Hf4Sb2AsP (space group P-3m1), (11-20) surface, 3.8 Å film; PET-OMAD-S (machine-learned potential); surface energy: 1.2 J/m²